- CoZnO2 (Pc), neutral Co-on-Zn antisite, 32-atom cell, from the pure elements: r2SCAN (remark: doubtful: it includes the strain energy of another functional's geometry) E_f 1.0 eV
- Pd9Al2Bi (P4/mmm, no. 123), neutral Va_{Al} center, 48 atoms per supercell, pure elements as reference: PET-OMat-S (machine-learned potential) E_f 3.6 eV
- MgCdHgTe3 (P-4m2), neutral Mg-on-Hg antisite (site 2 of 2), 24-atom cell, from the pure elements: PET-OMat-S (machine-learned potential) E_f -1.4 eV
- copper(I) hexafluoroantimonate (Fm-3m, no. 225), neutral Cu_{i} center, 32 atoms per supercell, pure elements as reference: r2SCAN E_f 2.2 eV